Computed values

- MgMoN2 (P63/mmc), Lu substituting for Mg, 1 in 8: hybrid DFT (HSE06) energy of substitution 0.5 eV
- D024 TiPt3 (P6_3/mmc), substitutional vanadium on the Ti site (site 2 of 2), substitution level 1/8: DFT (PBEsol) energy of substitution 1.9 eV
- triclinic CaGe2O5, As(Ge) center (site 3 of 3), substitution level 1/8: hybrid DFT (HSE06) energy of substitution 3.1 eV
- HfWRuC (P-6m2), Re(W) center, substitution level 1/8: DFT (PBEsol) energy of substitution 0.5 eV
- Ba5Ga5Sn (P-6m2), As substituting for Sn, 1 in 4: optPBE-vdW energy of substitution -0.7 eV
- InAl2N2As (Cm), S(N) center (site 1 of 4), substitution level 1/12: optB88-vdW (remark: doubtful: it includes the strain energy of another functional's geometry) energy of substitution -0.1 eV
- BaSc4Al5 (P4/mmm), Zn(Al) center (site 3 of 3), substitution level 1/20: hybrid DFT (HSE06) energy of substitution 0.1 eV
- Sc4AsSb3 (Cmmm), Sn substituting for Sb (site 2 of 2), 1 in 12: DFT (r2SCAN) energy of substitution 1.3 eV
- Na5NpO6 (C2/m), Mg(Na) center (site 3 of 3), substitution level 1/15: DFT (r2SCAN) (remark: doubtful: the cell isn't fully relaxed) energy of substitution -2.5 eV
- BaScAgS2Se (Cmcm), Co(Ag) center, substitution level 1/6: vdW-DF2 (remark: doubtful: it includes the strain energy of another functional's geometry) energy of substitution 0.0 eV
- L21 MnCo2Al, Sc(Co) center, substitution level 1/16: DFT (PBEsol) energy of substitution 1.5 eV
- YScCu2O2Se2 (P4mm), Pb(Y) center, substitution level 1/4: PET-OMat-S (machine-learned potential) energy of substitution 5.3 eV
- cubic KCuF3, Al(Cu) center, substitution level 1/7: hybrid DFT (HSE06) (remark: doubtful: the cells may differ in a second way, such as a distortion that only some of them made, so their differences needn't come from the stated change) energy of substitution -10.3 eV
- Cu6ZnGa (P-6m2), Si(Ga) center, substitution level 1/6: DFT (r2SCAN) energy of substitution 0.2 eV
- BiSb3S6 (P2_1/m), Hg(Sb) center (site 1 of 3), substitution level 1/12: BEEF-vdW (remark: doubtful: it includes the strain energy of another functional's geometry) energy of substitution 1.4 eV
- InGa3As3Sb (P3m1), Ge substituting for Ga (next to 1 As and 3 Sb), 1 in 12: mBEEF (remark: doubtful: it includes the strain energy of another functional's geometry) energy of substitution 1.1 eV
- Ba2Nb5O9 (P4/mmm), Ta(Nb) center (5-fold site), substitution level 1/10: hybrid DFT (HSE06) energy of substitution 0.0 eV
- InBi (P4/nmm), Mg(In) center, substitution level 1/16: PET-OMat-S (machine-learned potential) energy of substitution -0.2 eV
- Au7AgIn2Sb2 (C2/m), P(Sb) center, substitution level 1/4: DFT (r2SCAN) energy of substitution 0.9 eV
- V9Te8 (P1), Mo substituting for V (site 1 of 9), 1 in 18: DFT (PBEsol) energy of substitution 0.4 eV
- K2NaInAs2 (C2/c), Ge substituting for As, 1 in 8: MACE-MPA-0 (machine-learned potential) energy of substitution 1.2 eV
- Cd3Hg2STe4 (P1), Al(Cd) center (next to 4 Te), substitution level 1/9: rev-vdW-DF2 (remark: doubtful: it includes the strain energy of another functional's geometry) energy of substitution 0.2 eV
- Ag2CdZn3Ga2S8 (P1), Ti(Ga) center (site 2 of 2), substitution level 1/4: DFT (PBEsol) energy of substitution -0.5 eV
- aluminum (No. 139), substitutional Bi, 1-in-36 replacement: DFT (PBEsol) energy of substitution 1.5 eV
- Pt8Al2Si (P-1), Ag(Pt) center (10-fold site), substitution level 1/24: mBEEF (remark: doubtful: it includes the strain energy of another functional's geometry) energy of substitution 0.6 eV
- Sr3Zr2RuO9 (P4/mmm), Ca substituting for Sr (site 1 of 2), 1 in 6: DFT (r2SCAN) energy of substitution 0.7 eV
- Sc4As3Te (Cmmm), S substituting for Te, 1 in 4: DFT (PBEsol) energy of substitution -1.5 eV
- Sb2AsS2 (C2/m), Ru(Sb) center (3-fold site), substitution level 1/12: r2SCAN+rVV10 (remark: doubtful: it includes the strain energy of another functional's geometry) energy of substitution 1.6 eV
- InGa4AlP6 (C2), Sn substituting for In, 1 in 4: DFT (LDA) (remark: doubtful: it includes the strain energy of another functional's geometry) energy of substitution 1.1 eV
- Ag5In (P-62m), Ga(In) center, substitution level 1/6: r2SCAN+SOC (remark: doubtful: it includes the strain energy of another functional's geometry) energy of substitution 0.3 eV
- Mg2LaAg (F-43m), Al(Mg) center (next to 4 Ag and 4 Mg), substitution level 1/16: DFT (PBEsol) energy of substitution -0.2 eV
- Pd13Si2 (P-1), Bi(Si) center, substitution level 1/4: r2SCAN+SOC (remark: doubtful: it includes the strain energy of another functional's geometry) energy of substitution 1.8 eV